DFT results

DFT-r2SCAN gives ScBiAu2O4 (#164) (on the lattice of Au2BiGaO4) an electron effective mass m* of 0.44 mₑ.